Computed values

r2SCAN gives a H interstitial defect (Hᵢ) in Al₃Sc (Pm-3m) (remark: not checked against measurements) a formation energy relative to the most stable H site in the extreme Al-rich limit, where a native defect has zero formation energy of 0.08 eV, a formation energy relative to the most stable H site in the extreme Sc-rich limit, where a native defect has zero formation energy of 0.00 eV and a defect formation energy relative to the lowest-energy H site, with chemical potentials halfway between their extremes of 0.00 eV.